[PBEsol ΔSCF on r2SCAN+rVV10 geometries] bare m-HfO₂(1̄11) surface, C atom (bonded to O and Co, and to O of the surface) of intact adsorbed dicobalt hexacarbonyl tert-butylacetylene, coverage 0.76 per nm² (remark: its lab check passed, but had no case like this; at best metastable, as a reacted form is lower; less sure, as electrons probably drifted into a level that the hole pulls down): core-level C 1s binding energy (from the vacuum level of the adsorbate-free surface, calibrated to one measured line) = 292.26 eV
[HSE06 ΔSCF on r2SCAN+rVV10 geometries] α-cristobalite SiO2(101) with 4.9 single silanols per nm², C atom (in a molecule with no bond to the surface; bonded to 2 H, N and C; one of 4 alike) of intact adsorbed Zr(NEtMe)4, coverage 0.61 per nm² (remark: its lab check passed, but had no case like this; at best metastable, as a reacted form is lower): core-level C 1s binding energy (from the vacuum level of the adsorbate-free surface, calibrated to one measured line) = 290.98 eV
[HSE06 ΔSCF on r2SCAN+rVV10 geometries] hydroxylated (0001) surface of α-Al₂O₃ with a bridging OH density of 15.3 nm⁻², C atom (in a molecule with no bond to the surface; bonded to 3 H and C; one of 2 alike) of intact adsorbed 3-hexyne, coverage 0.73 per nm²: core-level C 1s binding energy (from the vacuum level of the adsorbate-free surface, calibrated to one measured line) = 289.66 eV